Calculated properties

PtGeS [Pca21], gap: HSE06, wavelength: 589, thickness: 500; r²SCAN with independent particles and HSE06's gap; variation of the optical absorption onset with polarisation: 0.00 eV; optical absorption coefficient α at 589 nm: 10.14 per μm; theoretical maximum solar cell efficiency for a film 500 nm thick: 15.1 %; independent-particle electronic dielectric constant: 14.77
Zr$_2$Co$_{12}$P$_7$ [P$\bar{6}$]; r2SCAN; ΔE$_f$: -0.7 eV per atom